Simulation summary

low-density a-InGaZnO4 model with ρ = 5.24 g·cm⁻³, O atom (bonded to 1 In, 1 Ga and 1 Zn; 3.03 Å from the defect) at an O vacancy holding two H (charge +2; as one H on metal and a hydroxyl; the missing O was bonded to 2 Ga and 1 Zn; nearest metals Ga at 1.9 Å, Ga at 1.9 Å, Zn at 2.6 Å, In at 3.6 Å and Ga at 3.8 Å) | r2SCAN (remark: not checked against measurements; a learned potential made the glass; without the cell's charged background, about 0.2 eV higher per unit of positive charge; with the core hole its sign may differ) | initial-state O 1s core-level shift (CLS) from the mean O binding energy in the defect-free film 0.51 eV | ΔEB(O 1s, initial state) with respect to the same site in the defect-free cell 0.26 eV